r2SCAN gives Zn3WO6 in R3 a total magnetic moment per atom of 0.0 Bohr magnetons per atom.